Relaxed structures from a DFT study of Ru substituting for Al at the Σ11 (113)[1-10] symmetric tilt grain boundary in L12 Al3Sc

They can include metastable forms and reference structures, such as a clean host or a free molecule. Learned potentials proposed many of the starting structures, and made any amorphous part.

A periodic cell (Al131RuSc44), relaxed in r2SCAN with the first 24 atoms held:
176
Lattice="11.5587 0 0 -2.8897 9.5839 0 0 0 27.6791" pbc="T T T"
Al 4.335 4.705 0
Al 10.114 4.705 0
Sc 1.445 4.833 0
Sc 7.224 4.833 0
Al 0.033 9.565 0
Al 2.856 9.565 0
Al 5.812 9.565 0
Al 8.636 9.565 0
Al -0.01 2.573 1.354
Al 2.9 2.573 1.354
Al 5.769 2.573 1.354
Al 8.679 2.573 1.354
Al 1.445 7.404 1.386
Al 7.224 7.404 1.386
Sc -1.445 7.397 1.471
Sc 4.335 7.397 1.471
Sc -1.445 7.397 26.208
Sc 4.335 7.397 26.208
Al -0.01 2.573 26.325
Al 2.9 2.573 26.325
Al 5.769 2.573 26.325
Al 8.679 2.573 26.325
Al 1.445 7.404 26.293
Al 7.224 7.404 26.293
Sc 4.334 0.409 2.618
Sc 10.114 0.41 2.616
Al 1.444 0.462 2.565
Al 7.224 0.464 2.563
Al 0.007 5.188 2.558
Al 2.883 5.188 2.558
Al 5.788 5.188 2.557
Al 8.66 5.189 2.557
Sc 1.445 3.043 3.839
Al 4.336 3.043 3.814
Sc 7.224 3.044 3.837
Al 10.114 3.043 3.816
Al 0.002 7.84 3.858
Al 2.886 7.839 3.859
Al 5.785 7.84 3.857
Al 8.666 7.842 3.858
Sc -1.446 5.653 5.047
Sc 4.337 5.652 5.047
Al 0.004 0.869 5.075
Al 2.884 0.868 5.076
Al 5.78 0.87 5.076
Al 8.668 0.87 5.076
Al 1.445 5.659 5.059
Al 7.225 5.658 5.059
Al -0.001 3.481 6.316
Al 2.89 3.479 6.315
Al 5.779 3.481 6.311
Al 8.67 3.483 6.311
Al -1.445 8.267 6.322
Sc 1.442 8.273 6.319
Al 4.336 8.264 6.318
Sc 7.227 8.274 6.318
Al 4.327 1.304 7.541
Sc 7.225 1.296 7.548
Al 10.121 1.306 7.542
Al -0.003 6.08 7.545
Al 2.892 6.078 7.543
Al 5.776 6.08 7.541
Al 8.672 6.082 7.542
Sc 1.445 1.297 7.558
Al 1.445 3.91 8.786
Sc 4.326 3.905 8.811
Al 7.223 3.904 8.797
Sc 10.121 3.909 8.812
Al 0.006 8.708 8.792
Al 2.89 8.688 8.778
Al 5.776 8.687 8.778
Al 8.668 8.704 8.793
Al 5.764 1.721 9.997
Al 8.681 1.725 10.001
Al -1.439 6.51 10.036
Sc 1.446 6.508 10.008
Al 4.327 6.504 10.036
Sc 7.22 6.515 10.007
Al 0.072 1.765 10.092
Al 2.82 1.763 10.087
Sc -1.441 9.133 11.229
Sc 4.33 9.147 11.22
Al 0.089 4.277 11.325
Al 2.803 4.277 11.326
Al 5.767 4.379 11.292
Al 8.676 4.38 11.288
Al 1.454 9.086 11.284
Al 7.215 9.098 11.277
Sc 4.331 2.163 12.381
Al 7.225 2.176 12.434
Sc 10.116 2.175 12.384
Ru 1.45 2.135 12.526
Al -0.004 6.983 12.484
Al 2.901 6.965 12.478
Al 5.766 6.995 12.48
Al 8.67 7.011 12.487
Al 5.809 0.013 13.835
Al 8.634 0.011 13.835
Al 0.05 0.054 13.788
Al 2.839 0.056 13.786
Sc 7.227 4.764 13.832
Al -1.448 4.906 13.842
Al 4.337 4.897 13.838
Sc 1.441 4.765 13.867
Al 1.44 2.196 15.137
Al 7.221 2.186 15.201
Al -0.011 7.033 15.185
Al 2.894 7.031 15.186
Al 5.769 7.021 15.184
Al 8.68 7.024 15.185
Sc 4.317 2.212 15.282
Sc 10.124 2.205 15.286
Al 0.012 4.404 16.391
Al 2.874 4.408 16.389
Al 5.79 4.404 16.381
Al 8.657 4.402 16.386
Al 1.438 9.146 16.379
Al 7.227 9.14 16.377
Sc 4.334 9.188 16.45
Sc -1.449 9.181 16.459
Al 4.332 6.549 17.636
Al -1.446 6.55 17.643
Al 0.002 1.761 17.665
Al 2.884 1.76 17.664
Al 5.776 1.756 17.672
Al 8.669 1.756 17.674
Sc 1.442 6.559 17.666
Sc 7.224 6.554 17.664
Al 1.443 3.939 18.884
Sc 4.333 3.939 18.871
Al 7.223 3.933 18.878
Sc 10.113 3.937 18.875
Al -0.001 8.725 18.897
Al 2.886 8.724 18.898
Al 5.779 8.721 18.898
Al 8.667 8.723 18.897
Sc 1.444 1.32 20.125
Al 4.332 1.325 20.14
Sc 7.223 1.319 20.131
Al 10.114 1.324 20.141
Al -0.003 6.105 20.137
Al 2.89 6.106 20.137
Al 5.775 6.106 20.134
Al 8.67 6.105 20.136
Al -0.002 3.499 21.367
Al 2.891 3.499 21.366
Al 5.776 3.499 21.366
Al 8.671 3.499 21.367
Al -1.446 8.282 21.36
Sc 1.443 8.287 21.365
Al 4.334 8.281 21.357
Sc 7.223 8.286 21.364
Al 0.003 0.879 22.603
Al 2.886 0.881 22.603
Al 5.781 0.881 22.603
Al 8.667 0.88 22.604
Sc -1.446 5.665 22.634
Al 1.444 5.673 22.624
Sc 4.334 5.666 22.632
Al 7.224 5.672 22.623
Sc 1.444 3.052 23.838
Sc 7.224 3.052 23.837
Al 0.001 7.848 23.822
Al 2.887 7.847 23.822
Al 5.781 7.849 23.822
Al 8.667 7.848 23.822
Al 4.334 3.052 23.865
Al 10.113 3.052 23.865
Sc 4.334 0.413 25.059
Sc 10.114 0.413 25.06
Al 1.445 0.467 25.118
Al 7.224 0.468 25.118
Al 0.007 5.191 25.123
Al 2.88 5.193 25.122
Al 5.788 5.191 25.121
Al 8.66 5.192 25.123

A slab (Al131RuSc44), relaxed in r2SCAN with the first 24 atoms held:
176
Lattice="11.5587 0 0 -2.8897 9.5839 0 0 0 39.16" pbc="T T F"
Sc -1.445 7.403 18.724
Sc 4.334 7.403 18.724
Al -0.007 2.579 18.839
Al 2.896 2.579 18.839
Al 5.773 2.579 18.839
Al 8.675 2.579 18.839
Al 1.444 7.412 18.81
Al 7.224 7.412 18.81
Al 4.334 4.71 20.189
Al 10.114 4.71 20.189
Sc 1.444 4.84 20.193
Sc 7.224 4.84 20.193
Al 0.034 9.574 20.193
Al 2.855 9.574 20.193
Al 5.814 9.574 20.193
Al 8.635 9.574 20.193
Al -0.008 2.581 21.546
Al 2.897 2.581 21.546
Al 5.772 2.581 21.546
Al 8.677 2.581 21.546
Al 1.444 7.412 21.581
Al 7.224 7.412 21.581
Sc -1.445 7.401 21.663
Sc 4.334 7.401 21.663
Sc 1.444 4.728 6.495
Sc 7.223 4.728 6.495
Al -1.446 4.983 6.549
Al 4.334 4.983 6.549
Al 0.08 9.555 6.59
Al 2.807 9.557 6.588
Al 5.859 9.555 6.589
Al 8.586 9.556 6.589
Al 1.443 2.104 7.558
Al 7.223 2.104 7.558
Al 0.024 6.991 7.622
Al 2.863 6.991 7.621
Al 5.804 6.991 7.622
Al 8.643 6.991 7.621
Sc 4.333 2.244 7.658
Sc 10.113 2.244 7.658
Al -0.002 4.364 8.935
Al 2.889 4.364 8.936
Al 5.777 4.364 8.935
Al 8.668 4.364 8.937
Sc -1.446 9.121 8.987
Sc 4.333 9.121 8.987
Al 1.444 9.154 8.991
Al 7.223 9.154 8.991
Al 0.011 1.759 10.15
Al 2.876 1.758 10.149
Al 5.79 1.758 10.15
Al 8.656 1.758 10.149
Al -1.446 6.513 10.122
Al 4.333 6.513 10.122
Sc 1.444 6.519 10.216
Sc 7.223 6.519 10.216
Al 1.444 3.927 11.432
Sc 4.334 3.928 11.419
Al 7.223 3.928 11.432
Sc 10.113 3.928 11.419
Al -0.006 8.705 11.428
Al 2.895 8.705 11.428
Al 5.773 8.705 11.428
Al 8.675 8.705 11.428
Sc 1.444 1.318 12.644
Al 4.334 1.312 12.64
Sc 7.223 1.318 12.644
Al 10.113 1.313 12.64
Al -0.007 6.099 12.665
Al 2.895 6.099 12.665
Al 5.773 6.099 12.665
Al 8.674 6.099 12.665
Al -0.005 3.491 13.893
Al 2.893 3.491 13.893
Al 5.775 3.491 13.894
Al 8.672 3.491 13.893
Al -1.446 8.283 13.895
Sc 1.444 8.287 13.885
Al 4.333 8.283 13.895
Sc 7.223 8.287 13.885
Al 0.001 0.883 15.119
Al 2.886 0.882 15.119
Al 5.78 0.883 15.119
Al 8.666 0.883 15.119
Al 1.444 5.669 15.14
Al 7.223 5.669 15.14
Sc -1.445 5.663 15.162
Sc 4.334 5.663 15.162
Al 8.665 7.85 16.343
Al 0.002 7.85 16.343
Al 2.886 7.85 16.343
Al 5.781 7.85 16.343
Sc 1.445 3.052 16.358
Al 4.334 3.052 16.385
Sc 7.223 3.052 16.358
Al 10.114 3.052 16.385
Sc 4.333 0.419 17.575
Sc 10.113 0.419 17.575
Al 1.444 0.471 17.634
Al 7.224 0.47 17.634
Al 0.009 5.196 17.639
Al 2.88 5.196 17.641
Al 5.789 5.196 17.64
Al 8.658 5.197 17.64
Al 0.009 5.196 22.748
Al 2.878 5.197 22.75
Al 5.787 5.196 22.748
Al 8.658 5.196 22.746
Sc 4.333 0.419 22.802
Sc 10.113 0.417 22.802
Al 1.445 0.468 22.752
Al 7.222 0.469 22.751
Al 4.332 3.049 24.015
Sc 7.22 3.05 24.021
Al 10.113 3.049 24.006
Sc 1.445 3.05 24.024
Al 5.776 7.852 24.048
Al 8.669 7.852 24.047
Al 0.002 7.854 24.052
Al 2.883 7.853 24.053
Sc -1.446 5.666 25.235
Al 1.444 5.671 25.239
Sc 4.331 5.668 25.24
Al 7.221 5.668 25.221
Al 0.004 0.873 25.258
Al 2.887 0.876 25.26
Al 5.775 0.876 25.26
Al 8.663 0.873 25.258
Al 0.006 3.485 26.49
Al 2.886 3.488 26.502
Al 5.774 3.484 26.497
Al 8.659 3.483 26.486
Al -1.447 8.273 26.524
Sc 1.442 8.29 26.521
Al 4.331 8.269 26.533
Sc 7.221 8.277 26.501
Sc 1.449 1.309 27.732
Al 4.331 1.312 27.73
Sc 7.214 1.302 27.725
Al 10.112 1.307 27.694
Al 0.014 6.081 27.732
Al 2.869 6.078 27.742
Al 5.774 6.083 27.717
Al 8.667 6.087 27.706
Sc 10.108 3.899 28.919
Al 7.231 3.849 29.037
Sc 4.333 3.901 28.98
Al -0.001 8.711 29.02
Al 2.881 8.718 29.028
Al 5.823 8.742 29.037
Al 8.617 8.739 29.03
Al 1.432 3.873 29.054
Sc 7.226 6.441 30.124
Al -1.46 6.502 30.138
Al 4.342 6.543 30.142
Al -0.062 1.661 30.2
Al 2.868 1.742 30.236
Al 5.786 1.746 30.226
Al 8.729 1.664 30.188
Sc 1.431 6.472 30.225
Ru 7.223 9.027 31.306
Al -0.053 4.251 31.544
Sc -1.462 9.205 31.524
Sc 4.338 9.251 31.53
Al 2.88 4.34 31.597
Al 8.731 4.329 31.552
Al 5.749 4.416 31.626
Al 1.437 9.012 31.619
Al 5.825 7.12 32.475
Al 8.611 7.074 32.473
Al 1.457 2.308 32.629
Al 7.209 2.373 32.611
Al -0.238 6.827 32.557
Al 3.104 6.894 32.556
Sc 10.098 1.623 32.67
Sc 4.342 2.079 32.667

A slab (Al131RuSc44), relaxed in r2SCAN with the first 24 atoms held:
176
Lattice="11.5587 0 0 -2.8897 9.5839 0 0 0 39.16" pbc="T T F"
Sc -1.445 7.403 18.724
Sc 4.334 7.403 18.724
Al -0.007 2.579 18.839
Al 2.896 2.579 18.839
Al 5.773 2.579 18.839
Al 8.675 2.579 18.839
Al 1.444 7.412 18.81
Al 7.224 7.412 18.81
Al 4.334 4.71 20.189
Al 10.114 4.71 20.189
Sc 1.444 4.84 20.193
Sc 7.224 4.84 20.193
Al 0.034 9.574 20.193
Al 2.855 9.574 20.193
Al 5.814 9.574 20.193
Al 8.635 9.574 20.193
Al -0.008 2.581 21.546
Al 2.897 2.581 21.546
Al 5.772 2.581 21.546
Al 8.677 2.581 21.546
Al 1.444 7.412 21.581
Al 7.224 7.412 21.581
Sc -1.445 7.401 21.663
Sc 4.334 7.401 21.663
Sc 1.447 4.729 6.497
Sc 7.226 4.729 6.497
Al -1.442 4.984 6.55
Al 4.337 4.984 6.55
Al 0.082 9.556 6.59
Al 2.81 9.557 6.589
Al 5.862 9.556 6.59
Al 8.59 9.558 6.589
Al 1.446 2.105 7.559
Al 7.226 2.105 7.559
Al 0.027 6.992 7.623
Al 2.866 6.992 7.622
Al 5.806 6.992 7.623
Al 8.646 6.992 7.622
Sc 4.336 2.245 7.658
Sc 10.116 2.245 7.658
Al 0 4.365 8.935
Al 2.892 4.365 8.937
Al 5.78 4.365 8.936
Al 8.671 4.365 8.937
Sc -1.443 9.122 8.988
Sc 4.336 9.122 8.988
Al 1.446 9.155 8.992
Al 7.226 9.155 8.992
Al 2.879 1.759 10.149
Al 8.658 1.759 10.149
Al -1.443 6.513 10.123
Al 4.336 6.514 10.123
Al 0.014 1.76 10.15
Al 5.793 1.759 10.15
Sc 1.446 6.52 10.216
Sc 7.226 6.52 10.216
Al 1.446 3.928 11.433
Sc 4.336 3.929 11.42
Al 7.226 3.928 11.433
Sc 10.115 3.929 11.42
Al -0.004 8.706 11.428
Al 2.898 8.706 11.428
Al 5.775 8.706 11.428
Al 8.677 8.706 11.428
Sc 1.446 1.319 12.644
Al 4.336 1.313 12.64
Sc 7.225 1.319 12.644
Al 10.115 1.313 12.64
Al -0.004 6.099 12.665
Al 2.897 6.099 12.666
Al 5.775 6.099 12.665
Al 8.677 6.099 12.666
Al -0.003 3.492 13.894
Al 2.895 3.491 13.894
Al 5.776 3.492 13.894
Al 8.674 3.492 13.894
Al -1.444 8.284 13.896
Sc 1.446 8.288 13.885
Al 4.335 8.284 13.895
Sc 7.225 8.287 13.885
Al 0.002 0.883 15.119
Al 2.888 0.883 15.119
Al 5.782 0.883 15.119
Al 8.667 0.883 15.119
Al 1.446 5.669 15.14
Al 7.225 5.67 15.141
Sc -1.444 5.663 15.163
Sc 4.335 5.663 15.162
Al 0.002 7.851 16.343
Al 2.887 7.85 16.342
Al 5.782 7.85 16.343
Al 8.666 7.851 16.343
Sc 1.445 3.052 16.358
Al 4.335 3.052 16.385
Sc 7.225 3.052 16.358
Al 10.114 3.052 16.385
Sc 4.334 0.419 17.575
Sc 10.113 0.419 17.576
Al 1.445 0.471 17.634
Al 7.224 0.471 17.634
Al 0.01 5.196 17.64
Al 2.88 5.197 17.64
Al 5.789 5.196 17.64
Al 8.659 5.196 17.642
Al 0.007 5.199 22.749
Al 2.881 5.197 22.744
Al 5.79 5.197 22.746
Al 8.661 5.198 22.748
Sc 4.335 0.421 22.807
Sc 10.117 0.42 22.805
Al 1.446 0.469 22.753
Al 7.226 0.47 22.753
Sc 1.446 3.053 24.018
Al 4.337 3.056 24.005
Sc 7.227 3.054 24.027
Al 10.116 3.054 24.011
Al -0.002 7.855 24.049
Al 2.889 7.855 24.049
Al 5.782 7.856 24.047
Al 8.669 7.856 24.05
Sc -1.45 5.67 25.243
Al 1.442 5.677 25.222
Sc 4.338 5.668 25.231
Al 7.227 5.677 25.23
Al 0.006 0.881 25.262
Al 2.887 0.879 25.262
Al 5.787 0.877 25.261
Al 8.669 0.879 25.26
Al 0.004 3.497 26.493
Al 2.882 3.5 26.48
Al 5.799 3.499 26.494
Al 8.669 3.494 26.498
Al -1.448 8.286 26.522
Sc 1.446 8.293 26.512
Al 4.338 8.28 26.517
Sc 7.223 8.289 26.51
Sc 1.448 1.331 27.736
Al 4.341 1.312 27.719
Sc 7.236 1.307 27.727
Al 10.12 1.318 27.721
Al -0.002 6.099 27.718
Al 2.88 6.094 27.714
Al 5.789 6.091 27.72
Al 8.643 6.092 27.746
Sc 4.327 3.898 28.914
Sc 10.109 3.918 28.949
Al 1.439 3.917 29.035
Al -0.002 8.75 28.992
Al 2.88 8.74 29.003
Al 5.786 8.724 29.011
Al 8.653 8.743 29.007
Al 7.21 3.895 29.114
Sc 1.413 6.54 30.142
Al 4.313 6.504 30.14
Al 8.684 1.723 30.197
Al -0.006 1.767 30.214
Al 2.883 1.788 30.218
Al 5.783 1.767 30.218
Sc 7.195 6.54 30.235
Al -1.453 6.569 30.158
Ru 5.685 4.248 31.257
Al -0.056 4.42 31.53
Al 8.57 4.423 31.548
Al 3.015 4.451 31.519
Al 7.249 9.111 31.548
Al 1.468 9.169 31.523
Sc 4.37 9.159 31.524
Sc -1.432 9.269 31.49
Al 7.191 2.433 32.46
Sc 10.098 2.157 32.63
Al 1.459 2.449 32.584
Al 5.385 6.339 32.564
Al -0.036 7.016 32.584
Al 2.787 7.02 32.606
Al 8.834 6.96 32.554
Sc 4.384 2.26 32.668

A slab (Al131RuSc44), relaxed in r2SCAN with the first 24 atoms held:
176
Lattice="11.5587 0 0 -2.8897 9.5839 0 0 0 39.16" pbc="T T F"
Sc -1.445 7.403 18.724
Sc 4.334 7.403 18.724
Al -0.007 2.579 18.839
Al 2.896 2.579 18.839
Al 5.773 2.579 18.839
Al 8.675 2.579 18.839
Al 1.444 7.412 18.81
Al 7.224 7.412 18.81
Al 4.334 4.71 20.189
Al 10.114 4.71 20.189
Sc 1.444 4.84 20.193
Sc 7.224 4.84 20.193
Al 0.034 9.574 20.193
Al 2.855 9.574 20.193
Al 5.814 9.574 20.193
Al 8.635 9.574 20.193
Al -0.008 2.581 21.546
Al 2.897 2.581 21.546
Al 5.772 2.581 21.546
Al 8.677 2.581 21.546
Al 1.444 7.412 21.581
Al 7.224 7.412 21.581
Sc -1.445 7.401 21.663
Sc 4.334 7.401 21.663
Sc 1.447 4.729 6.497
Sc 7.226 4.729 6.497
Al -1.442 4.983 6.55
Al 4.337 4.983 6.55
Al 0.083 9.556 6.59
Al 2.81 9.557 6.589
Al 5.862 9.556 6.59
Al 8.59 9.557 6.59
Al 1.446 2.104 7.559
Al 7.226 2.104 7.559
Al 0.027 6.992 7.623
Al 2.866 6.992 7.622
Al 5.807 6.992 7.623
Al 8.646 6.992 7.622
Sc 4.336 2.245 7.659
Sc 10.116 2.245 7.659
Al 0.001 4.364 8.936
Al 2.892 4.365 8.938
Al 5.78 4.364 8.936
Al 8.671 4.365 8.938
Sc -1.443 9.122 8.988
Sc 4.336 9.122 8.988
Al 1.447 9.155 8.992
Al 7.226 9.155 8.992
Al 2.879 1.759 10.149
Al 8.658 1.759 10.149
Al -1.443 6.513 10.123
Al 4.336 6.513 10.123
Al 0.014 1.759 10.15
Al 5.793 1.759 10.15
Sc 1.446 6.52 10.216
Sc 7.226 6.52 10.216
Al 1.446 3.928 11.432
Sc 4.336 3.929 11.42
Al 7.226 3.928 11.433
Sc 10.115 3.928 11.42
Al -0.004 8.706 11.428
Al 2.898 8.706 11.428
Al 5.775 8.705 11.428
Al 8.677 8.705 11.428
Sc 1.446 1.318 12.644
Al 4.336 1.313 12.64
Sc 7.225 1.318 12.644
Al 10.115 1.313 12.64
Al -0.005 6.099 12.666
Al 2.897 6.099 12.666
Al 5.775 6.099 12.666
Al 8.676 6.099 12.666
Al -0.003 3.491 13.894
Al 2.894 3.491 13.894
Al 5.777 3.491 13.894
Al 8.674 3.491 13.894
Al -1.444 8.284 13.896
Sc 1.446 8.287 13.885
Al 4.335 8.284 13.895
Sc 7.225 8.287 13.885
Al 0.002 0.883 15.119
Al 2.888 0.883 15.119
Al 5.782 0.883 15.119
Al 8.667 0.883 15.119
Al 1.446 5.669 15.14
Al 7.225 5.669 15.141
Sc -1.444 5.663 15.163
Sc 4.335 5.663 15.163
Al 0.003 7.851 16.343
Al 2.887 7.85 16.342
Al 5.782 7.85 16.343
Al 8.666 7.851 16.343
Sc 1.445 3.053 16.358
Al 4.335 3.052 16.385
Sc 7.225 3.052 16.358
Al 10.114 3.052 16.385
Sc 4.334 0.419 17.576
Sc 10.114 0.419 17.575
Al 1.445 0.47 17.633
Al 7.224 0.471 17.634
Al 0.01 5.196 17.64
Al 2.881 5.196 17.641
Al 5.789 5.196 17.64
Al 8.66 5.196 17.642
Al 0.01 5.195 22.747
Al 2.877 5.198 22.749
Al 5.787 5.198 22.745
Al 8.658 5.197 22.744
Sc 4.334 0.421 22.814
Sc 10.113 0.418 22.802
Al 1.445 0.469 22.756
Al 7.223 0.472 22.755
Sc 1.447 3.046 24.025
Al 10.113 3.049 24.007
Al 4.335 3.059 24.006
Sc 7.223 3.054 24.026
Al 0.001 7.851 24.049
Al 5.779 7.855 24.049
Al 8.667 7.854 24.046
Al 2.887 7.855 24.051
Sc -1.45 5.663 25.231
Al 1.443 5.673 25.226
Sc 4.334 5.673 25.238
Al 7.222 5.675 25.224
Al 0 0.875 25.259
Al 2.89 0.879 25.273
Al 5.778 0.888 25.28
Al 8.665 0.878 25.261
Al 0.004 3.491 26.489
Al 2.895 3.486 26.497
Al 5.782 3.498 26.493
Al 8.659 3.494 26.497
Al -1.447 8.278 26.514
Sc 1.444 8.299 26.509
Al 4.331 8.284 26.532
Sc 7.222 8.284 26.507
Sc 1.442 1.317 27.729
Sc 7.236 1.32 27.731
Al 10.11 1.316 27.72
Al 0.004 6.094 27.704
Al 2.877 6.1 27.708
Al 5.797 6.081 27.718
Al 8.662 6.088 27.72
Al 4.375 1.325 27.836
Sc 4.324 3.941 28.937
Sc 10.109 3.91 28.933
Al 1.446 3.89 29.029
Al -0.009 8.722 28.97
Al 5.792 8.732 28.998
Al 8.656 8.733 28.991
Al 2.856 8.832 29.046
Al 7.173 3.815 29.14
Al -1.448 6.542 30.145
Sc 1.436 6.51 30.135
Al 4.317 6.574 30.147
Al 2.977 1.738 30.197
Ru 5.731 1.725 30.242
Al -0.001 1.763 30.202
Al 8.607 1.752 30.21
Sc 7.226 6.509 30.165
Al 1.447 9.142 31.404
Al 5.751 4.334 31.457
Al -0.021 4.389 31.512
Al 2.913 4.404 31.522
Al 8.728 4.424 31.54
Sc -1.454 9.234 31.467
Sc 4.329 9.238 31.495
Al 7.22 9.096 31.559
Al 7.246 2.372 32.464
Al -0.057 7.002 32.535
Al 2.917 7.004 32.547
Sc 4.401 2.111 32.597
Sc 10.128 2.13 32.639
Al 1.475 2.359 32.558
Al 5.679 6.903 32.557
Al 8.753 6.982 32.557

A slab (Al131RuSc44), relaxed in r2SCAN with the first 24 atoms held:
176
Lattice="11.5587 0 0 -2.8897 9.5839 0 0 0 39.16" pbc="T T F"
Sc -1.445 7.403 18.724
Sc 4.334 7.403 18.724
Al -0.007 2.579 18.839
Al 2.896 2.579 18.839
Al 5.773 2.579 18.839
Al 8.675 2.579 18.839
Al 1.444 7.412 18.81
Al 7.224 7.412 18.81
Al 4.334 4.71 20.189
Al 10.114 4.71 20.189
Sc 1.444 4.84 20.193
Sc 7.224 4.84 20.193
Al 0.034 9.574 20.193
Al 2.855 9.574 20.193
Al 5.814 9.574 20.193
Al 8.635 9.574 20.193
Al -0.008 2.581 21.546
Al 2.897 2.581 21.546
Al 5.772 2.581 21.546
Al 8.677 2.581 21.546
Al 1.444 7.412 21.581
Al 7.224 7.412 21.581
Sc -1.445 7.401 21.663
Sc 4.334 7.401 21.663
Al 8.733 0.149 6.509
Al 5.695 0.2 6.531
Al -1.445 4.958 6.496
Al 11.453 0.019 6.59
Al 3.008 0.06 6.603
Sc 1.555 4.793 6.624
Sc 7.131 4.787 6.611
Al 2.715 7.264 7.349
Al 5.944 7.236 7.364
Al 1.429 2.129 7.563
Al 7.242 2.135 7.616
Al -0.025 7.009 7.574
Al 8.694 7 7.579
Sc 10.127 2.281 7.663
Sc 4.321 2.384 7.718
Ru 4.317 5.637 8.167
Al -0.049 4.396 8.931
Al 8.717 4.387 8.931
Sc 4.336 9.042 8.941
Sc -1.449 9.13 8.966
Al 1.45 9.194 8.957
Al 7.217 9.192 8.966
Al 2.658 4.152 9.07
Al 5.996 4.163 9.058
Al -1.444 6.532 10.134
Sc 1.494 6.521 10.115
Sc 7.177 6.513 10.122
Al 2.882 1.704 10.184
Al 5.795 1.7 10.176
Al 0.016 1.765 10.151
Al 8.655 1.751 10.15
Al 4.335 6.594 10.361
Sc 4.336 3.919 11.389
Sc 10.111 3.919 11.431
Al -0.003 8.685 11.414
Al 2.89 8.709 11.426
Al 5.782 8.717 11.421
Al 8.665 8.696 11.409
Al 1.423 3.931 11.474
Al 7.244 3.923 11.465
Al 4.333 1.309 12.649
Al 10.116 1.306 12.643
Al 0 6.101 12.645
Al 8.67 6.104 12.644
Sc 1.437 1.299 12.651
Sc 7.231 1.31 12.662
Al 2.881 6.096 12.667
Al 5.787 6.097 12.668
Al -0.006 3.489 13.9
Al 2.896 3.488 13.889
Al 5.772 3.491 13.891
Al 8.675 3.492 13.901
Al -1.446 8.275 13.884
Sc 1.438 8.285 13.884
Al 4.335 8.272 13.881
Sc 7.23 8.284 13.886
Al 0.002 0.877 15.124
Al 2.884 0.877 15.122
Al 5.782 0.877 15.123
Al 8.669 0.878 15.125
Al 1.442 5.668 15.142
Al 7.226 5.668 15.145
Sc -1.445 5.663 15.154
Sc 4.334 5.662 15.165
Al 0 7.849 16.342
Al 2.887 7.847 16.341
Al 5.782 7.848 16.342
Al 8.667 7.849 16.343
Sc 1.446 3.053 16.354
Al 4.335 3.052 16.387
Sc 7.222 3.053 16.354
Al 10.114 3.052 16.391
Sc 4.334 0.418 17.574
Sc 10.113 0.416 17.579
Al 1.444 0.47 17.633
Al 7.224 0.471 17.636
Al 0.008 5.195 17.639
Al 2.88 5.195 17.643
Al 5.789 5.195 17.643
Al 8.66 5.196 17.64
Al 0.009 5.196 22.746
Al 2.879 5.197 22.745
Al 5.789 5.197 22.746
Al 8.659 5.197 22.745
Sc 4.335 0.42 22.806
Sc 10.114 0.42 22.806
Al 1.445 0.47 22.754
Al 7.224 0.47 22.755
Sc 1.445 3.051 24.021
Al 4.335 3.053 24.006
Sc 7.224 3.052 24.021
Al 10.114 3.053 24.007
Al 0.001 7.854 24.051
Al 2.888 7.854 24.05
Al 5.78 7.854 24.051
Al 8.667 7.854 24.05
Sc -1.445 5.668 25.231
Al 1.445 5.673 25.229
Sc 4.334 5.668 25.231
Al 7.224 5.673 25.229
Al 0.004 0.879 25.264
Al 2.886 0.88 25.264
Al 5.783 0.879 25.263
Al 8.665 0.879 25.264
Al 0.005 3.493 26.491
Al 2.885 3.493 26.491
Al 5.784 3.493 26.49
Al 8.665 3.493 26.491
Al -1.445 8.278 26.523
Sc 1.445 8.29 26.511
Al 4.335 8.278 26.523
Sc 7.224 8.29 26.512
Sc 1.445 1.317 27.74
Al 4.334 1.318 27.719
Sc 7.224 1.317 27.74
Al 10.114 1.318 27.72
Al 0.007 6.088 27.718
Al 2.883 6.088 27.718
Al 5.786 6.088 27.718
Al 8.663 6.088 27.718
Sc 4.334 3.907 28.938
Sc 10.114 3.907 28.938
Al 1.444 3.901 29.031
Al 7.224 3.901 29.031
Al 0.012 8.729 29.003
Al 2.877 8.729 29.004
Al 5.792 8.729 29.003
Al 8.656 8.729 29.004
Al 0 1.752 30.219
Al 2.889 1.751 30.22
Al 5.779 1.752 30.219
Al 8.668 1.751 30.22
Al -1.445 6.539 30.158
Sc 1.445 6.508 30.168
Al 4.334 6.539 30.158
Sc 7.224 6.508 30.168
Al -0.025 4.378 31.532
Al 2.914 4.378 31.532
Al 5.754 4.378 31.532
Al 8.693 4.379 31.532
Sc -1.445 9.214 31.493
Sc 4.334 9.214 31.493
Al 1.444 9.073 31.601
Al 7.224 9.073 31.601
Al 1.445 2.368 32.604
Al 7.224 2.369 32.604
Al -0.083 6.942 32.563
Al 2.972 6.941 32.562
Al 5.696 6.942 32.564
Al 8.752 6.941 32.562
Sc 4.334 2.115 32.66
Sc 10.114 2.115 32.661
